ZrGeO4 (space group Cmmm, no. 65), -0.75% uniaxial strain along [100] by mBJ => calculated band gap 2.9 eV